Simulation summary

compound & system & method & remark & E$_c$ − ε(+/0) [eV] & E$_c$ − ε(0/-) [eV] & ε(+/0) − E$_v$ [eV] & ε(0/-) − E$_v$ [eV] \\
\hline
N on O's site in amorphous InGaZnO4 of low density (5.24 g/cm³) & at an O site originally bonded to Zn at 1.99 Å, Zn at 2.00 Å, In at 2.05 Å, In at 2.16 Å & r2SCAN meta-GGA & a learned potential made the glass; not checked against measurements, and a related check on crystals missed; a single hole may be bound too weakly; one site in one model & 0.91 & 0.55 & 0.36 & 0.72 \\